Calculated properties

crystal & theory & result \\
\hline
Hg in 400 nm of Ga16In20N36, doped to 1e18 cm⁻³ & drift-diffusion with HSE06 capture coefficients and PBE+U band edges corrected to HSE06 & V_oc 1.08 V \\
calcium impurity in a 250-nanometer Ga18In18N36 film doped to a level of 1 × 10¹⁷ per cubic centimeter & drift-diffusion with HSE06 capture coefficients and PBE+U band edges corrected to HSE06 & V_oc 1.21 V; solar cell efficiency 8.07 % \\